DFT results

crystal, system, functional, remark, magnetic moment [μ_B/atom]
Cr, "slab model of the (111) surface, approx. thickness 11 Å, Co instead of the outermost Cr", DFT-r2SCAN, doubtful, 0.42